Simulation summary

Within HSE06 on r2SCAN geometries, a Zn atom (bonded to 4 O; to 3 O without the defect; 3.65 Å from the defect) at an O vacancy (charge +2; the missing O was bonded to 4 Zn; nearest metals Zn at 2.2 Å, Zn at 2.5 Å, Zn at 2.6 Å, Ga at 3.3 Å and Ga at 3.6 Å) in amorphous InGaZnO_x (In/Ga/Zn molar ratio 1/1/2) (remark: such values missed their lab check; a learned potential made the glass; the sign means little, as η is near 1) is found to have a C_Q(⁶⁷Zn) of 33.0 MHz.